Simulation summary

Task: estimate the GGA-PBEsol result for Ta10BiSb (C2/m).
Answer: density of states within about 0.4 eV of the Fermi energy 0.707 states/eV per atom and highest Gamma-point phonon wavenumber of the calculated cell 199.2 cm-1

Task: estimate the r²SCAN result for Ge_{C} (site 3 of 3) in Cu₂C₃S₃ (P-1, no. 2) (1 in 12) (remark: doubtful: the average over energy may be far from the value at the Fermi level itself, and can even change the other way).
Answer: density of states within about 0.4 eV of the Fermi energy 0.217 states/eV per atom

Task: estimate the HSE result for neutral V_{Ba} in Ba₂PdAu₆Si (R-3m, no. 166) (30-atom cell).
Answer: density of states within about 0.4 eV of the Fermi energy 0.297 states/eV per atom

Task: estimate the r²SCAN+D3(BJ) result for As_{S} (next to 1 Mo and 2 Nb) in Nb₂MoVS₈ (Pmm2, no. 25) (12.5% As).
Answer: density of states within about 0.4 eV of the Fermi energy 0.419 states/eV per atom, spin polarization near the Fermi level -19.83 %, total spin magnetic moment of the cell 1.966 Bohr magnetons and maximum atom-resolved spin moment 1.287 Bohr magnetons

Q: What does HSE give for P_{Se} (4-fold site) in Chevrel-phase LaMo₆Se₈ (1 in 16)?
A: The density of states within about 0.4 eV of the Fermi energy is 0.247 states/eV per atom.

Task: estimate the BEEF-vdW result for CaLa₂Ni₄Ga₂ (C2/m, no. 12).
Answer: density of states within about 0.4 eV of the Fermi energy 0.665 states/eV per atom

Task: estimate the r²SCAN+SOC result for Mo3Ir (Pm-3n).
Answer: density of states within about 0.4 eV of the Fermi energy 1.048 states/eV per atom

Task: estimate the HSEsol result for Ta3MoN2 (P3m1).
Answer: density of states within about 0.4 eV of the Fermi energy 0.400 states/eV per atom

Task: estimate the GGA-PBEsol result for In_{Mg} in Mg₂TaPd₉ (P4/mmm, no. 123) (1 in 8).
Answer: density of states within about 0.4 eV of the Fermi energy 0.683 states/eV per atom

Q: What does GGA-PBEsol give for a neutral Ti-on-Ta antisite (site 1 of 3) in Ta3TiV2C6 (P3m1) (48-atom cell)?
A: The density of states within about 0.4 eV of the Fermi energy is 0.402 states/eV per atom.

Task: estimate the r²SCAN result for V2CuNi (C2/m).
Answer: density of states within about 0.4 eV of the Fermi energy 1.001 states/eV per atom

Task: estimate the GGA-PBEsol result for Si_{Al} in Zr₂VAl₃ (R-3m, no. 166) (1 in 12).
Answer: density of states within about 0.4 eV of the Fermi energy 0.884 states/eV per atom

Q: What does GGA-PBEsol give for a neutral Al-on-Fe antisite (14-fold site) in Fe6Al2B (P-62m) (27-atom cell)?
A: The density of states within about 0.4 eV of the Fermi energy is 0.761 states/eV per atom, the spin polarization near the Fermi level is -33.57 %, the total spin magnetic moment of the cell is 32.79 Bohr magnetons and the maximum atom-resolved spin moment is 2.251 Bohr magnetons.

Task: estimate the r²SCAN+SOC result for NiAu₄Cu₃Sn₄ (Pmmm, no. 47).
Answer: density of states within about 0.4 eV of the Fermi energy 0.359 states/eV per atom

Q: What does DFT-LDA give for Mg substituting for Li in LiCaSi2 (Pnma) (12.5% Mg)?
A: The density of states within about 0.4 eV of the Fermi energy is 0.273 states/eV per atom.

Q: What does GGA-PBEsol give for neutral V_{Ba} (13-fold site) in Ba₅GaSi₂ (I4/mcm, no. 140) (32-atom cell)?
A: The density of states within about 0.4 eV of the Fermi energy is 0.928 states/eV per atom.

Q: What does GGA-PBEsol give for ZnInGa₃ (P1, no. 1)?
A: The density of states within about 0.4 eV of the Fermi energy is 0.355 states/eV per atom.

Task: estimate the GGA-PBEsol result for Nb_{Zr} (site 2 of 3) in Zr₃W₃Al₂C₄ (P3m1, no. 156) (1 in 12).
Answer: density of states within about 0.4 eV of the Fermi energy 0.412 states/eV per atom

Task: estimate the HSE03 result for neutral Al_{Ti} (site 2 of 3) in Ti₅TaAl₂C₄ (P-3m1, no. 164) (48-atom cell).
Answer: density of states within about 0.4 eV of the Fermi energy 0.287 states/eV per atom

Task: estimate the DFT-LDA result for Nb_{Rh} in PdRhSe₃ (R-3, no. 148) (1 in 6).
Answer: density of states within about 0.4 eV of the Fermi energy 0.579 states/eV per atom

Task: estimate the r²SCAN+SOC result for Ga_{Zn} in Mg₄NiZn (Fmmm, no. 69) (1 in 4).
Answer: density of states within about 0.4 eV of the Fermi energy 0.382 states/eV per atom

Task: estimate the r²SCAN result for Hf_{Zr} in Zr₂ZnN (R-3m, no. 166) (1 in 14).
Answer: density of states within about 0.4 eV of the Fermi energy 0.434 states/eV per atom

Q: What does r²SCAN+SOC give for Sc₆P₂S₃O (P-1, no. 2)?
A: The density of states within about 0.4 eV of the Fermi energy is 0.388 states/eV per atom.

Q: What does HSE give for Sn substituting for W (14-fold site) in W (Pm-3n) (1 in 32)?
A: The density of states within about 0.4 eV of the Fermi energy is 0.320 states/eV per atom.

Q: What does GGA-PBEsol give for MnCoPdNi (P4₂/mmc, no. 131)?
A: The density of states within about 0.4 eV of the Fermi energy is 1.285 states/eV per atom, the spin polarization near the Fermi level is -3.09 % and the maximum atom-resolved spin moment is 3.125 Bohr magnetons.

Q: What does MS0 give for Co₈NiB₂Si₄ (I-42m, no. 121)?
A: The density of states within about 0.4 eV of the Fermi energy is 0.707 states/eV per atom.

Task: estimate the vdW-DF-cx result for Nb substituting for Ni in B2 NiAl (Pm-3m) (1 in 16).
Answer: density of states within about 0.4 eV of the Fermi energy 0.517 states/eV per atom

Task: estimate the GGA-PBEsol result for Nb_{Mo} (site 2 of 4) in Ta₂Mo₃ (P4/mmm, no. 123) (8.33% Nb).
Answer: density of states within about 0.4 eV of the Fermi energy 0.669 states/eV per atom

Task: estimate the rSCAN result for Hf₈C₃As₂N₃ (P-3m1, no. 164).
Answer: density of states within about 0.4 eV of the Fermi energy 0.233 states/eV per atom

Task: estimate the rev-vdW-DF2 result for CoGaSn (F-43m, no. 216).
Answer: density of states within about 0.4 eV of the Fermi energy 0.717 states/eV per atom

Q: What does optB88-vdW give for neutral Ag_{Mg} (next to 7 Ag, 6 Mg and 1 Sn) in Mg₄Ag₃Sn (R-3m, no. 166) (32-atom cell)?
A: The density of states within about 0.4 eV of the Fermi energy is 0.282 states/eV per atom.

Task: estimate the GGA-PBEsol result for Sb_{Sn} (site 1 of 8) in AuCuSn₂ (P3m1, no. 156) (1 in 24).
Answer: density of states within about 0.4 eV of the Fermi energy 0.349 states/eV per atom